Simulation summary

Crystal	Symmetry	Case	Theory	Remark	Result
gas-phase dissociation SnCl(NMe2) → SnCl + NMe2	-	-	r2SCAN-D4//ωB97X-D3(BJ)	not checked against measurements	BDE(0 K) 2.63 eV
β-Si3N4(0001) surface with 6.0 NH2 and 6.0 NH groups per nm²	-	N atom (in F4H2MoN; bonded to 2 H and Mo) of the adsorbed product of the step N-MoF5* + NH3 → N-MoF4(NH2)* + HF (earlier: MoF6 binds at N-H and loses F as HF), coverage 0.67 × 10¹⁴ cm⁻²	r2SCAN ΔSCF on r2SCAN+rVV10 geometries	its lab check passed, but had no case like this; the product may have lower forms	initial-state contribution to the N 1s core-level shift relative to the substrate peak 1.22 eV
NiSi	Pnma	-	DFT (r2SCAN)	-	clamped-ion B under isotropic strain 191 GPa
Σ = 3 asymmetrical [1-10] tilt boundary (55-1)/(117) in b.c.c. molybdenum	-	-	DFT (r2SCAN)	not checked against measurements	work of separation 5.00 J m⁻²
atomic Cl adsorbed on bare TiC(100)	-	coverage 0.82 per nm²	RPBE	the same calculation in r2SCAN+rVV10 missed its lab check	adsorbate binding energy E_b (more negative = stronger binding) -2.31 eV; adsorption energy relative to ½ Cl2 -1.02 eV
low-density a-InGaZnO4 (ρ = 5.53 g/cm³)	-	O atom (bonded to 2 In and 2 Ga; 2.80 Å from the defect) at an O vacancy holding two H (charge 0; as two H on metals; the missing O was bonded to 2 In and 1 Zn; nearest metals In at 2.0 Å, Zn at 2.1 Å, In at 2.1 Å, Zn at 3.6 Å and Zn at 3.6 Å)	HSE06 on r2SCAN geometries	such values missed their lab check; a learned potential made the glass	¹⁷O QCC (C_Q) -2.16 MHz
wurtzite CoO(0001) with 5.7 bridging OH per nm² (a model of native cobalt oxide)	-	reaction [C6H5N]H* + MoCl5 → [C6H5N]MoCl4* + HCl at a full inhibitor layer of aniline (bound by aniline + OH* → C6H6N* + H2O; 3.6 per nm²), lateral cell area 1.40 nm², under 10 Pa of gas	transition-state theory on r2SCAN+rVV10	not checked against measurements; from a constrained structure, not a true saddle; its electronic state is in doubt; the adsorbed precursor is ionized, so this holds only at about one per cell; with estimated vibrations	log10 of the first-order pre-exponential factor for reaction of the adsorbed species in s⁻¹ at 400 °C 12.1; log10 of the forward rate constant from the adsorbed state (s⁻¹) at 400 °C 7.6
ZrO2:Y,Si (P21/c monoclinic), Y on 12.5% and Si on 6.25% of cation sites, compensating vacancies on 3.12% of O sites	-	unstressed, disorder represented by a single Zr26Y4Si2O62 quasirandom cell	HSE06 on r2SCAN+rVV10 geometries	not checked against measurements; the monoclinic phase is strongly distorted	top of the occupied states relative to that of the polar Pca2_1 phase, anion-aligned -0.03 eV; CBM relative to the polar Pca21 phase's CBM, anion-aligned 0.04 eV
amorphous In-Zn-O with In:Zn = 1:5	-	Zn atom (neighbours O at 1.86, 1.94 and 1.98 Å; nearest metal Zn at 2.62 Å; 2.21 Å from the defect) at an O vacancy holding one H (charge 0; as H on metal; the missing O was bonded to 1 In and 2 Zn; nearest metals In at 1.7 Å, Zn at 2.2 Å, Zn at 2.5 Å, Zn at 2.6 Å and Zn at 3.1 Å)	LAK on r2SCAN geometries	not checked against measurements; a learned potential made the glass; the isotropic part lacks core polarization; this form is never the stable one in HSE06	isotropic value of the ⁶⁷Zn hyperfine A tensor -0.6 MHz; smallest-magnitude principal value of the ⁶⁷Zn hyperfine tensor -5.0 MHz; principal ⁶⁷Zn hyperfine coupling constant of intermediate magnitude -8.5 MHz; ⁶⁷Zn hyperfine principal value (largest in magnitude) 11.7 MHz
Pca2_1 Hf0.5Zr0.5O2 (111) slab in vacuum (5 cation layers)	-	polar axis: c, ordering: alternate Hf and Zr planes, adsorbate loading per face: 3 NH3 per 45 Å²	r2SCAN on r2SCAN+rVV10 geometries	not checked against measurements	total energy of the corresponding bulk phase relative to the bulk m-phase (P21/c) 54.6 meV per cation
gas-phase oxidative addition WCp2 + NH3 → WH(NH2)Cp2	-	-	r2SCAN-D4//ωB97X-D3(BJ)	the same calculation in ωB97M-V missed its lab check on activation energies; strong spin-orbit coupling is left out	298 K activation enthalpy for the singlet channel measured from the separated-reactant asymptote 21.1 kJ mol⁻¹
reaction Ti(N(CH3)2)* → Ti(CH3NCH2)* + H* on Si-terminated TiSi(210) (axes b < c < a)	-	-	RPBE//rev-vdW-DF2	this method puts whole depositions too far uphill	reaction energy for separately adsorbed reactants and products 0.39 eV
the asymmetric 33.6° grain boundary (-2 -13 5)/(-3 -3 2) (Σ33) in L12 Al3Sc	-	-	DFT-PBEsol	not checked against measurements; a lower structure may exist	grain boundary energy 1.19 J m⁻²
the reaction AlH3F* → AlH3* + F* on W(110)	-	-	harmonic transition-state theory on RPBE//rev-vdW-DF2	-	log10 of the forward rate constant in s⁻¹ at 200 °C 0.4; log10 of the forward rate constant in s⁻¹ at 300 °C 2.6; log10 of the forward rate constant in s⁻¹ at 400 °C 4.1; log₁₀(k_−1/s⁻¹), reverse step, per site with θ = 1 for each reacting adsorbate, T = 300 °C 11.5
the gas-phase reaction Zr(SiH3)(NMe2)3 → Zr(SiH3)(NMe2)2 + NMe2	-	-	PBE0-D3(BJ)	not checked against measurements	enthalpy of bond dissociation at 298 K 378.8 kJ mol⁻¹; entropy change of the reaction at 298 K and 1 bar 214 J/(mol K)
polar Pca2₁ phase of HfO2 with 6.25 cat.% Si	-	epitaxially strained to the (111) plane of the polar phase at -2% biaxial strain, in its own lowest-energy orientation, single Hf30Si2O64 SQS	DFT (LDA)	not checked against measurements	energy above the polar Pca2_1 film -0.6 meV per formula unit